Relaxed structures from a DFT study of Ni substituting for Al at the coincidence interface of Al-terminated θ-CuAl2(001) with O-terminated α-quartz SiO2(0001)

They can include metastable forms and reference structures, such as a clean host or a free molecule. Learned potentials proposed many of the starting structures, and made any amorphous part.

A slab (Al59Cu30NiO60Si25, net moment 1.7 μB), relaxed in r2SCAN with the first 33 atoms held:
175
Lattice="6.0007 6.0007 0 -12.0015 6.0007 0 0 0 34.44" pbc="T T F"
Si 0.973 8.276 14.96
Si -8.948 5.575 15.169
Si -3.844 6.82 15.224
Si -0.735 3.488 15.343
Si -7.188 10.127 15.366
O -0.461 8.734 15.455
O -10.153 6.341 15.935
O -2.442 6.659 16.078
O 3.544 3.689 16.25
O -8.274 4.513 16.232
O -5.091 6.608 16.162
O 2.003 7.923 16.155
O 0.512 3.317 16.334
O -2.027 3.926 16.295
Al -1.923 8.589 16.326
O -5.868 10.186 16.315
Al -11.251 5.637 17.222
Cu -9.641 8.009 17.177
Al -3.192 2.905 17.411
Al -2.028 5.475 17.397
Cu 2.129 6.307 17.576
Al 0.736 4.32 17.81
Al -5.433 6.169 17.845
Al 3.356 4.197 17.956
Al -7.807 4.883 18.028
Cu -5.854 8.768 18.124
Cu 0.384 1.928 18.578
Cu -5.693 3.621 18.627
Al 4.371 6.695 18.581
Al -0.073 6.829 18.58
Al -7.758 7.617 18.769
Cu -3.624 4.786 19.001
Al -4.044 9.908 18.999
O -8.61 7.803 6.537
O -3.5 9.713 6.499
O -0.25 0.679 6.573
O -3.271 3.974 6.568
O 1.536 5.707 6.668
O -10.896 6.509 7.411
O -6.266 7.831 7.606
O -2.169 4.128 7.738
O 2.666 5.835 7.811
Si -4.074 9.253 7.904
Si -7.908 7.768 7.986
Si -3.748 4.032 8.113
O -5.752 9.103 8.076
Si -0.336 0.577 8.184
Si 1.139 5.426 8.211
O -3.459 7.805 8.329
O -4.452 5.331 8.739
O -4.335 2.749 8.848
O 0.856 3.97 8.789
O -8.239 6.42 8.811
O 5.196 5.307 8.991
O -8.239 8.998 8.994
O -0.681 1.849 9.094
O 0.29 6.519 9.052
O -3.819 10.294 9.145
Si -3.895 6.704 9.4
Si -0.028 3.115 9.834
Si -7.515 10.152 9.839
Si -8.952 5.438 9.856
Si 0.897 7.782 9.877
O -2.595 6.331 10.292
O -1.213 4.039 10.4
O -5.057 7.264 10.376
O -0.262 8.589 10.649
O 3.323 4.895 10.692
O -7.793 4.75 10.75
O -9.932 6.253 10.874
O 1.946 7.181 10.945
O -6.459 9.519 10.897
O 0.881 2.593 11.07
Si -1.936 5.208 11.223
Si -5.686 8.237 11.476
Si -6.906 3.725 11.588
Si 2.693 5.962 11.699
Si -10.466 7.374 11.901
O -3.101 4.442 12.049
O -0.878 5.97 12.177
O -5.736 4.554 12.345
O -6.722 7.332 12.341
O -4.509 8.784 12.451
O 1.61 5.114 12.578
O 3.807 6.691 12.605
O -1.876 9.015 12.703
O -9.251 7.948 12.828
O 0.416 0.741 12.904
Si -4.311 4.619 13.085
Si 0.269 5.689 13.273
Si -3.316 9.238 13.384
Si -7.78 7.762 13.474
Si -1.004 0.797 13.672
O -4.025 6.045 13.836
O -9.486 4.76 13.883
O 0.761 7.035 13.976
O -7.145 9.104 14.12
O -4.252 3.468 14.194
O -0.403 4.703 14.353
O -1.113 2.177 14.514
O -7.862 6.651 14.663
O 4.767 5.63 14.765
O -3.392 8.397 14.839
Cu -1.886 8.469 18.867
Cu -9.756 6.349 19.194
Cu -1.028 4.29 19.511
Cu -4.094 7.397 19.546
Cu 2.032 7.702 19.579
Cu -7.021 10.37 19.693
Al -2.119 6.323 20.641
Al 0.966 5.437 20.741
Al -0.2 2.31 20.904
Al 2.883 3.496 20.921
Al -5.093 5.395 20.885
Al -6.023 8.35 20.852
Al -0.105 8.401 20.894
Al -3.076 3.495 21.022
Al 3.906 6.33 21.082
Al -7.959 6.394 21.077
Al -2.878 9.231 21.108
Al -4.906 11.175 21.153
Cu -10.094 7.382 21.911
Cu -1.009 4.413 21.993
Cu 1.916 7.405 22.029
Cu -6.984 4.385 22.097
Cu -4.044 7.322 22.089
Cu -7.02 10.341 22.124
Al 1.004 3.398 23.198
Al -0.083 6.419 23.206
Al -0.146 0.472 23.277
Al -4.95 3.432 23.337
Al -9.086 5.316 23.322
Al -3.043 5.303 23.274
Al 2.877 5.296 23.319
Al -6.089 6.426 23.32
Al -8.049 8.323 23.255
Al -4.998 9.385 23.326
Al -2.091 2.423 23.383
Al -1.961 8.298 23.382
Cu -0.99 4.408 24.409
Cu 1.919 7.348 24.44
Cu -10.076 7.365 24.446
Cu -7.043 4.389 24.511
Cu -4.054 7.37 24.482
Cu -7.05 10.367 24.511
Ni -3.186 3.55 25.461
Al -0.122 2.352 25.576
Al -4.899 5.232 25.621
Al 1.023 5.308 25.599
Al -2.014 6.383 25.608
Al 3.961 6.45 25.609
Al -0.076 8.334 25.643
Al 2.905 3.383 25.66
Al -8.022 6.437 25.651
Al -6.108 8.32 25.677
Al -3.11 9.429 25.658
Al -5.021 11.341 25.691
Cu -0.998 4.416 26.83
Cu -7.024 4.351 26.947
Cu -4.055 7.337 26.923
Cu 1.9 7.339 26.863
Cu -10.08 7.356 26.955
Cu -7.044 10.387 26.971
Al -2.153 2.489 27.635
Al -0.292 0.608 27.819
Al -4.878 3.443 27.822
Al -3.056 5.244 27.832
Al 1.013 3.458 27.866
Al -9.106 5.264 27.898
Al 2.855 5.303 27.873
Al -6.125 6.422 27.859
Al -0.156 6.458 27.87
Al -7.977 8.277 27.91
Al -2.005 8.291 27.91
Al -4.941 9.425 27.902

A slab (Al59Cu30NiO60Si25, net moment 1.7 μB), relaxed in r2SCAN with the first 33 atoms held:
175
Lattice="6.0007 6.0007 0 -12.0015 6.0007 0 0 0 34.44" pbc="T T F"
Si 0.973 8.276 14.96
Si -8.948 5.575 15.169
Si -3.844 6.82 15.224
Si -0.735 3.488 15.343
Si -7.188 10.127 15.366
O -0.461 8.734 15.455
O -10.153 6.341 15.935
O -2.442 6.659 16.078
O 3.544 3.689 16.25
O -8.274 4.513 16.232
O -5.091 6.608 16.162
O 2.003 7.923 16.155
O 0.512 3.317 16.334
O -2.027 3.926 16.295
Al -1.923 8.589 16.326
O -5.868 10.186 16.315
Al -11.251 5.637 17.222
Cu -9.641 8.009 17.177
Al -3.192 2.905 17.411
Al -2.028 5.475 17.397
Cu 2.129 6.307 17.576
Al 0.736 4.32 17.81
Al -5.433 6.169 17.845
Al 3.356 4.197 17.956
Al -7.807 4.883 18.028
Cu -5.854 8.768 18.124
Cu 0.384 1.928 18.578
Cu -5.693 3.621 18.627
Al 4.371 6.695 18.581
Al -0.073 6.829 18.58
Al -7.758 7.617 18.769
Cu -3.624 4.786 19.001
Al -4.044 9.908 18.999
O -8.61 7.803 6.536
O -3.501 9.715 6.501
O -0.25 0.684 6.576
O -3.262 3.975 6.571
O 1.541 5.705 6.673
O -10.897 6.515 7.415
O -6.267 7.83 7.606
O -2.166 4.128 7.747
O 2.667 5.833 7.82
Si -4.076 9.253 7.904
Si -7.909 7.768 7.986
Si -3.747 4.032 8.113
O -5.753 9.101 8.078
Si -0.338 0.579 8.186
Si 1.139 5.424 8.215
O -3.461 7.805 8.329
O -4.453 5.33 8.738
O -4.341 2.748 8.843
O 0.854 3.967 8.791
O -8.239 6.42 8.812
O 5.197 5.305 8.989
O -8.241 8.998 8.994
O -0.686 1.847 9.1
O 0.288 6.517 9.053
O -3.821 10.294 9.145
Si -3.896 6.704 9.4
Si -0.03 3.113 9.836
Si -7.515 10.151 9.838
Si -8.952 5.437 9.856
Si 0.896 7.781 9.875
O -2.594 6.33 10.29
O -1.212 4.038 10.405
O -5.056 7.263 10.378
O -7.794 4.748 10.749
O 3.325 4.894 10.694
O -0.26 8.587 10.651
O -9.931 6.253 10.876
O 1.949 7.181 10.941
O -6.457 9.518 10.895
O 0.882 2.592 11.071
Si -1.938 5.208 11.224
Si -5.687 8.236 11.477
Si -6.907 3.724 11.588
Si 2.693 5.963 11.697
Si -10.466 7.372 11.903
O -3.105 4.443 12.047
O -0.883 5.972 12.18
O -5.739 4.554 12.347
O -6.724 7.332 12.34
O -4.511 8.783 12.454
O 1.607 5.116 12.574
O 3.805 6.693 12.607
O -1.877 9.014 12.703
O -9.253 7.946 12.831
O 0.415 0.739 12.903
Si -4.312 4.619 13.086
Si 0.267 5.689 13.272
Si -3.317 9.238 13.384
Si -7.78 7.762 13.475
Si -1.005 0.797 13.672
O -4.025 6.045 13.836
O -9.486 4.76 13.883
O 0.761 7.035 13.976
O -7.145 9.104 14.12
O -4.252 3.468 14.194
O -0.402 4.703 14.354
O -1.112 2.177 14.513
O -7.861 6.651 14.663
O 4.766 5.63 14.765
O -3.392 8.397 14.84
Cu -1.891 8.468 18.87
Cu -9.761 6.353 19.197
Cu -1.031 4.281 19.506
Cu -4.104 7.406 19.548
Cu 2.037 7.704 19.579
Cu -7.012 10.348 19.691
Al -2.127 6.323 20.611
Al 0.969 5.435 20.748
Al -0.212 2.286 20.882
Al 2.894 3.495 20.926
Al -5.122 5.423 20.881
Al -6.038 8.321 20.872
Al -0.103 8.397 20.878
Al -3.11 3.517 21.03
Al 3.895 6.278 21.065
Al -7.97 6.358 21.067
Al -2.889 9.225 21.121
Al -4.869 11.152 21.168
Cu -10.095 7.385 21.855
Cu -1.012 4.407 21.982
Cu 1.926 7.407 22.031
Cu -6.992 4.363 22.096
Cu -4.064 7.329 22.103
Cu -7.001 10.302 22.119
Al -0.099 0.416 23.243
Al -1.996 2.333 23.247
Al 1.021 3.408 23.156
Al -3.043 5.348 23.233
Al -0.051 6.397 23.214
Al -4.97 3.442 23.291
Al 2.905 5.274 23.326
Al -8.034 8.261 23.267
Al -8.996 5.369 23.418
Al -6.122 6.401 23.386
Al -1.943 8.288 23.384
Al -4.945 9.398 23.352
Cu -1.006 4.37 24.391
Cu -10.095 7.389 24.377
Cu 1.99 7.359 24.443
Cu -6.98 4.335 24.541
Cu -4.02 7.36 24.508
Cu -7.012 10.351 24.496
Ni -7.91 6.586 25.434
Al -0.103 2.311 25.551
Al 2.962 3.335 25.606
Al -3.048 3.426 25.606
Al 1.053 5.294 25.595
Al -1.962 6.385 25.606
Al 4.023 6.383 25.637
Al -4.947 11.335 25.583
Al -4.968 5.325 25.68
Al -6.157 8.247 25.673
Al -0.034 8.267 25.668
Al -3.053 9.429 25.659
Cu -0.997 4.335 26.845
Cu -10.091 7.394 26.816
Cu 2.002 7.358 26.917
Cu -6.959 4.26 26.955
Cu -4.075 7.37 26.974
Cu -7.02 10.329 26.952
Al -8.936 5.461 27.629
Al -1.885 2.255 27.829
Al 1.043 3.421 27.841
Al -6.26 6.428 27.79
Al -4.816 9.592 27.825
Al -0.056 0.383 27.864
Al -4.804 3.508 27.862
Al -2.977 5.338 27.919
Al 2.879 5.252 27.867
Al -0.051 6.349 27.888
Al -1.939 8.185 27.87
Al -8.062 8.252 27.852

A slab (Al59Cu30NiO60Si25, net moment 1.7 μB), relaxed in r2SCAN with the first 33 atoms held:
175
Lattice="6.0007 6.0007 0 -12.0015 6.0007 0 0 0 34.44" pbc="T T F"
Si 0.973 8.276 14.96
Si -8.948 5.575 15.169
Si -3.844 6.82 15.224
Si -0.735 3.488 15.343
Si -7.188 10.127 15.366
O -0.461 8.734 15.455
O -10.153 6.341 15.935
O -2.442 6.659 16.078
O 3.544 3.689 16.25
O -8.274 4.513 16.232
O -5.091 6.608 16.162
O 2.003 7.923 16.155
O 0.512 3.317 16.334
O -2.027 3.926 16.295
Al -1.923 8.589 16.326
O -5.868 10.186 16.315
Al -11.251 5.637 17.222
Cu -9.641 8.009 17.177
Al -3.192 2.905 17.411
Al -2.028 5.475 17.397
Cu 2.129 6.307 17.576
Al 0.736 4.32 17.81
Al -5.433 6.169 17.845
Al 3.356 4.197 17.956
Al -7.807 4.883 18.028
Cu -5.854 8.768 18.124
Cu 0.384 1.928 18.578
Cu -5.693 3.621 18.627
Al 4.371 6.695 18.581
Al -0.073 6.829 18.58
Al -7.758 7.617 18.769
Cu -3.624 4.786 19.001
Al -4.044 9.908 18.999
O -8.611 7.802 6.537
O -3.504 9.715 6.5
O -0.249 0.684 6.577
O -3.263 3.974 6.57
O 1.544 5.704 6.675
O -10.896 6.517 7.416
O -6.268 7.831 7.606
O -2.166 4.126 7.745
O 2.669 5.833 7.823
Si -4.076 9.254 7.904
Si -7.909 7.768 7.986
Si -3.747 4.031 8.113
O -5.753 9.101 8.079
Si -0.337 0.579 8.187
Si 1.14 5.423 8.216
O -3.46 7.805 8.329
O -4.452 5.33 8.737
O -4.341 2.749 8.844
O 0.855 3.966 8.791
O -8.238 6.42 8.813
O 5.199 5.304 8.99
O -8.241 8.999 8.993
O -0.686 1.847 9.1
O 0.289 6.517 9.054
O -3.821 10.295 9.145
Si -3.896 6.704 9.4
Si -0.03 3.113 9.837
Si -7.515 10.152 9.838
Si -8.953 5.438 9.857
Si 0.896 7.781 9.876
O -2.595 6.331 10.291
O -1.213 4.039 10.403
O -5.057 7.264 10.376
O 3.325 4.896 10.692
O -0.261 8.587 10.651
O -7.795 4.748 10.75
O -9.932 6.253 10.875
O 1.949 7.183 10.942
O -6.459 9.518 10.896
O 0.881 2.593 11.072
Si -1.938 5.209 11.224
Si -5.687 8.236 11.476
Si -6.907 3.724 11.588
Si 2.694 5.964 11.697
Si -10.466 7.373 11.903
O -3.104 4.443 12.048
O -0.881 5.972 12.18
O -5.738 4.554 12.346
O -6.723 7.331 12.34
O -4.511 8.783 12.452
O 1.608 5.116 12.574
O 3.806 6.693 12.605
O -1.876 9.014 12.703
O -9.252 7.947 12.83
O 0.416 0.739 12.905
Si -4.312 4.619 13.086
Si 0.268 5.689 13.272
Si -3.317 9.238 13.384
Si -7.78 7.762 13.475
Si -1.005 0.797 13.672
O -4.025 6.045 13.836
O -9.486 4.76 13.883
O 0.761 7.035 13.976
O -7.144 9.104 14.12
O -4.252 3.469 14.194
O -0.402 4.703 14.353
O -1.113 2.177 14.514
O -7.861 6.65 14.663
O 4.765 5.63 14.765
O -3.392 8.397 14.839
Cu -1.885 8.472 18.87
Cu -9.754 6.346 19.195
Cu -1.044 4.262 19.496
Cu -4.087 7.401 19.533
Cu 2.033 7.698 19.586
Cu -7.03 10.354 19.691
Al -2.129 6.304 20.636
Al -5.149 5.419 20.848
Al 0.929 5.442 20.764
Al -6.025 8.33 20.836
Al -0.222 2.266 20.88
Al 2.858 3.505 20.907
Al -0.124 8.376 20.89
Al -3.136 3.52 21.049
Al 3.863 6.291 21.061
Al -7.957 6.356 21.059
Al -2.893 9.196 21.129
Al -4.901 11.15 21.143
Cu -10.091 7.372 21.864
Cu -1.033 4.377 21.973
Cu 1.883 7.403 22.041
Cu -7.002 4.347 22.101
Cu -4.068 7.305 22.09
Cu -7.026 10.318 22.106
Al -0.101 0.406 23.247
Al -2.016 2.307 23.237
Al 1.016 3.378 23.156
Al -8.041 8.303 23.219
Al -4.973 3.462 23.317
Al -9.075 5.28 23.307
Al 2.861 5.286 23.321
Al -2.99 5.391 23.338
Al -6.093 6.401 23.307
Al -0.116 6.374 23.256
Al -4.999 9.37 23.319
Al -1.994 8.244 23.447
Cu -0.985 4.291 24.373
Cu -10.05 7.343 24.395
Cu 1.965 7.372 24.44
Cu -7.027 4.365 24.529
Cu -4.083 7.374 24.513
Cu -7.057 10.35 24.488
Ni -1.793 6.49 25.369
Al -0.084 2.265 25.554
Al 2.877 3.398 25.612
Al -3.069 3.45 25.551
Al -4.978 5.321 25.647
Al 0.97 5.345 25.584
Al -8.022 6.414 25.624
Al 3.975 6.404 25.633
Al -5.004 11.326 25.639
Al -0.128 8.238 25.659
Al -6.144 8.323 25.679
Al -3.09 9.409 25.69
Cu -0.995 4.297 26.777
Cu -10.074 7.365 26.885
Cu -4.137 7.408 26.928
Cu 1.936 7.372 26.912
Cu -7.062 10.374 26.942
Cu -7.029 4.299 26.989
Al -2.914 5.448 27.599
Al -0.177 0.496 27.844
Al -2.029 2.357 27.85
Al 1.006 3.431 27.842
Al -4.781 3.574 27.815
Al -0.137 6.317 27.828
Al -1.972 8.115 27.782
Al -9.091 5.339 27.914
Al 2.827 5.272 27.863
Al -6.206 6.432 27.868
Al -8.033 8.306 27.892
Al -4.936 9.527 27.879

A slab (Al59Cu30NiO60Si25, net moment 1.7 μB), relaxed in r2SCAN with the first 33 atoms held:
175
Lattice="6.0007 6.0007 0 -12.0015 6.0007 0 0 0 34.44" pbc="T T F"
Si 0.973 8.276 14.96
Si -8.948 5.575 15.169
Si -3.844 6.82 15.224
Si -0.735 3.488 15.343
Si -7.188 10.127 15.366
O -0.461 8.734 15.455
O -10.153 6.341 15.935
O -2.442 6.659 16.078
O 3.544 3.689 16.25
O -8.274 4.513 16.232
O -5.091 6.608 16.162
O 2.003 7.923 16.155
O 0.512 3.317 16.334
O -2.027 3.926 16.295
Al -1.923 8.589 16.326
O -5.868 10.186 16.315
Al -11.251 5.637 17.222
Cu -9.641 8.009 17.177
Al -3.192 2.905 17.411
Al -2.028 5.475 17.397
Cu 2.129 6.307 17.576
Al 0.736 4.32 17.81
Al -5.433 6.169 17.845
Al 3.356 4.197 17.956
Al -7.807 4.883 18.028
Cu -5.854 8.768 18.124
Cu 0.384 1.928 18.578
Cu -5.693 3.621 18.627
Al 4.371 6.695 18.581
Al -0.073 6.829 18.58
Al -7.758 7.617 18.769
Cu -3.624 4.786 19.001
Al -4.044 9.908 18.999
O -8.611 7.803 6.536
O -3.504 9.715 6.499
O -0.251 0.681 6.575
O -3.265 3.973 6.569
O 1.546 5.706 6.675
O -10.897 6.515 7.413
O -6.268 7.832 7.605
O -2.167 4.127 7.743
O 2.67 5.834 7.824
Si -4.076 9.254 7.904
Si -7.909 7.769 7.985
Si -3.747 4.032 8.112
O -5.753 9.102 8.079
Si -0.337 0.579 8.186
Si 1.141 5.425 8.216
O -3.46 7.806 8.329
O -4.452 5.331 8.737
O -4.34 2.749 8.845
O 0.855 3.968 8.791
O -8.238 6.422 8.813
O 5.2 5.306 8.992
O -8.241 9 8.993
O -0.685 1.848 9.097
O 0.289 6.518 9.053
O -3.82 10.296 9.144
Si -3.895 6.705 9.399
Si -0.03 3.114 9.836
Si -7.515 10.152 9.839
Si -8.953 5.438 9.856
Si 0.896 7.782 9.876
O -2.595 6.331 10.291
O -1.213 4.039 10.402
O -5.057 7.264 10.376
O -7.794 4.749 10.75
O 3.325 4.896 10.692
O -0.261 8.588 10.65
O -9.932 6.253 10.875
O 1.948 7.182 10.942
O -6.459 9.518 10.897
O 0.88 2.592 11.071
Si -1.938 5.209 11.224
Si -5.687 8.236 11.476
Si -6.907 3.725 11.588
Si 2.694 5.964 11.697
Si -10.466 7.373 11.902
O -3.103 4.443 12.048
O -0.881 5.971 12.179
O -5.738 4.554 12.346
O -6.723 7.331 12.34
O -4.511 8.783 12.453
O 1.608 5.116 12.575
O 3.806 6.693 12.605
O -1.877 9.014 12.703
O -9.252 7.947 12.829
O 0.416 0.74 12.905
Si -4.312 4.619 13.085
Si 0.268 5.689 13.272
Si -3.317 9.238 13.384
Si -7.78 7.762 13.475
Si -1.005 0.797 13.672
O -4.025 6.045 13.836
O -9.486 4.76 13.883
O 0.761 7.035 13.976
O -7.145 9.104 14.12
O -4.252 3.469 14.194
O -0.402 4.703 14.353
O -1.113 2.177 14.514
O -7.861 6.651 14.663
O 4.766 5.63 14.764
O -3.392 8.397 14.839
Cu -1.884 8.474 18.869
Cu -9.758 6.345 19.187
Cu -1.039 4.283 19.516
Cu -4.085 7.4 19.541
Cu 2.044 7.706 19.573
Cu -7.036 10.343 19.695
Al -2.115 6.323 20.63
Al 0.927 5.443 20.777
Al -6.02 8.326 20.846
Al -0.204 2.302 20.895
Al 2.841 3.496 20.921
Al -5.141 5.422 20.854
Al -0.096 8.406 20.876
Al -3.133 3.514 21.049
Al 3.901 6.299 21.065
Al -7.97 6.362 21.057
Al -2.881 9.207 21.126
Al -4.909 11.149 21.144
Cu -10.099 7.362 21.893
Cu -1.047 4.416 22.014
Cu 1.917 7.398 22.02
Cu -6.999 4.372 22.091
Cu -4.035 7.306 22.098
Cu -7.036 10.305 22.108
Al -2.01 2.318 23.249
Al 0.974 3.377 23.199
Al -8.066 8.288 23.232
Al -0.116 0.397 23.261
Al -9.101 5.294 23.307
Al -3.112 5.287 23.284
Al 2.857 5.253 23.3
Al -6.094 6.401 23.304
Al -0.07 6.421 23.273
Al -4.998 9.351 23.324
Al -5.081 3.343 23.405
Al -1.943 8.3 23.45
Cu -1.055 4.337 24.424
Cu -10.094 7.339 24.43
Cu 1.993 7.31 24.418
Cu -7.091 4.396 24.523
Cu -4.067 7.322 24.507
Cu -7.067 10.308 24.484
Ni -0.227 8.124 25.425
Al -0.112 2.312 25.604
Al -3.13 3.383 25.569
Al 2.849 3.372 25.634
Al -5.028 5.267 25.641
Al 0.949 5.324 25.598
Al -1.941 6.422 25.645
Al 4.016 6.382 25.606
Al -8.052 6.443 25.65
Al -6.11 8.293 25.668
Al -3.123 9.382 25.689
Al -5.043 11.293 25.652
Cu 1.988 7.296 26.82
Cu -7.124 4.414 26.923
Cu -1.08 4.36 26.899
Cu -10.097 7.338 26.93
Cu -7.095 10.351 26.93
Cu -4.025 7.323 26.976
Al -5.146 3.243 27.606
Al -3.26 5.106 27.819
Al 2.805 5.244 27.846
Al -0.043 6.426 27.841
Al -1.841 8.254 27.782
Al -0.214 0.464 27.859
Al -2.048 2.334 27.863
Al 0.971 3.417 27.889
Al -9.225 5.224 27.879
Al -6.136 6.451 27.882
Al -8.016 8.276 27.894
Al -5.047 9.387 27.935

A slab (Al59Cu30NiO60Si25, net moment 1.7 μB), relaxed in r2SCAN with the first 33 atoms held:
175
Lattice="6.0007 6.0007 0 -12.0015 6.0007 0 0 0 34.44" pbc="T T F"
Si 0.973 8.276 14.96
Si -8.948 5.575 15.169
Si -3.844 6.82 15.224
Si -0.735 3.488 15.343
Si -7.188 10.127 15.366
O -0.461 8.734 15.455
O -10.153 6.341 15.935
O -2.442 6.659 16.078
O 3.544 3.689 16.25
O -8.274 4.513 16.232
O -5.091 6.608 16.162
O 2.003 7.923 16.155
O 0.512 3.317 16.334
O -2.027 3.926 16.295
Al -1.923 8.589 16.326
O -5.868 10.186 16.315
Al -11.251 5.637 17.222
Cu -9.641 8.009 17.177
Al -3.192 2.905 17.411
Al -2.028 5.475 17.397
Cu 2.129 6.307 17.576
Al 0.736 4.32 17.81
Al -5.433 6.169 17.845
Al 3.356 4.197 17.956
Al -7.807 4.883 18.028
Cu -5.854 8.768 18.124
Cu 0.384 1.928 18.578
Cu -5.693 3.621 18.627
Al 4.371 6.695 18.581
Al -0.073 6.829 18.58
Al -7.758 7.617 18.769
Cu -3.624 4.786 19.001
Al -4.044 9.908 18.999
O -8.61 7.802 6.537
O -3.502 9.715 6.5
O -0.25 0.684 6.575
O -3.268 3.975 6.568
O 1.539 5.706 6.672
O -10.897 6.515 7.413
O -6.267 7.831 7.606
O -2.168 4.127 7.741
O 2.667 5.834 7.817
Si -4.075 9.254 7.904
Si -7.908 7.768 7.986
Si -3.748 4.032 8.113
O -5.753 9.103 8.077
Si -0.337 0.579 8.185
Si 1.139 5.425 8.214
O -3.46 7.805 8.329
O -4.452 5.331 8.739
O -4.339 2.749 8.845
O 0.855 3.967 8.79
O -8.238 6.42 8.812
O 5.198 5.305 8.99
O -8.24 8.999 8.994
O -0.684 1.848 9.098
O 0.289 6.518 9.054
O -3.82 10.294 9.145
Si -3.896 6.705 9.4
Si -0.03 3.115 9.836
Si -7.515 10.152 9.838
Si -8.953 5.438 9.857
Si 0.896 7.782 9.876
O -2.596 6.332 10.292
O -1.213 4.04 10.401
O -5.058 7.265 10.376
O -0.262 8.588 10.649
O 3.324 4.897 10.691
O -7.795 4.749 10.751
O -9.933 6.254 10.874
O 1.948 7.183 10.944
O -6.459 9.519 10.897
O 0.88 2.593 11.072
Si -1.937 5.209 11.224
Si -5.687 8.237 11.476
Si -6.907 3.725 11.588
Si 2.693 5.964 11.697
Si -10.466 7.374 11.902
O -3.103 4.443 12.048
O -0.88 5.972 12.179
O -5.737 4.554 12.346
O -6.723 7.332 12.34
O -4.51 8.784 12.452
O 1.609 5.115 12.575
O 3.807 6.693 12.605
O -1.876 9.014 12.703
O -9.252 7.947 12.828
O 0.416 0.74 12.905
Si -4.311 4.619 13.085
Si 0.268 5.689 13.272
Si -3.316 9.238 13.384
Si -7.78 7.762 13.474
Si -1.005 0.797 13.673
O -4.025 6.045 13.836
O -9.486 4.76 13.883
O 0.761 7.034 13.977
O -7.145 9.104 14.12
O -4.252 3.468 14.194
O -0.402 4.703 14.353
O -1.113 2.177 14.514
O -7.861 6.651 14.663
O 4.766 5.63 14.765
O -3.392 8.397 14.839
Cu -1.885 8.47 18.869
Cu -9.75 6.35 19.198
Cu -1.036 4.27 19.509
Cu -4.087 7.396 19.541
Cu 2.034 7.696 19.582
Cu -7.021 10.351 19.686
Al -2.125 6.316 20.626
Al 0.948 5.437 20.754
Al -6.011 8.332 20.847
Al -0.201 2.282 20.898
Al 2.871 3.495 20.908
Al -5.123 5.418 20.877
Al -0.107 8.412 20.875
Al -3.107 3.506 21.027
Al 3.892 6.288 21.066
Al -7.942 6.361 21.068
Al -2.878 9.213 21.118
Al -4.899 11.157 21.14
Cu -10.078 7.368 21.874
Cu -1.022 4.401 21.994
Cu 1.913 7.404 22.028
Cu -6.995 4.367 22.131
Cu -4.042 7.322 22.118
Cu -7.014 10.313 22.102
Al 0.998 3.369 23.189
Al -0.085 6.409 23.221
Al -8.015 8.284 23.222
Al -0.093 0.421 23.261
Al -1.988 2.329 23.264
Al -4.985 3.446 23.307
Al -9.07 5.283 23.323
Al -3.047 5.338 23.251
Al 2.875 5.273 23.317
Al -4.974 9.362 23.329
Al -6.063 6.396 23.364
Al -1.968 8.301 23.432
Cu -1.017 4.358 24.407
Cu -10.049 7.342 24.398
Cu 1.975 7.364 24.419
Cu -7.032 10.341 24.468
Cu -7.023 4.367 24.581
Cu -4.028 7.343 24.559
Al -3.064 3.442 25.593
Al 2.904 3.38 25.566
Al 1.018 5.316 25.562
Al -8.023 6.431 25.636
Al -1.96 6.366 25.626
Al 4.069 6.457 25.576
Al -4.965 11.319 25.616
Al 0.023 2.403 25.706
Al -6.102 8.32 25.674
Al -0.047 8.286 25.653
Al -5.016 5.336 25.794
Al -3.052 9.372 25.803
Cu 2.011 7.386 26.847
Cu -1.008 4.34 26.878
Cu -10.054 7.365 26.896
Cu -7.013 10.387 26.875
Cu -7.036 4.34 27.077
Cu -4.045 7.346 27.061
Ni 1.391 3.786 27.445
Al -0.097 0.424 27.885
Al -1.949 2.296 27.873
Al -4.906 3.395 27.924
Al -3.041 5.214 27.918
Al -9.162 5.334 27.93
Al 3.017 5.416 27.922
Al -6.416 6.696 27.895
Al -1.664 7.965 27.881
Al -4.99 9.476 27.932
Al 0.255 6.059 28.091
Al -8.319 8.612 28.072
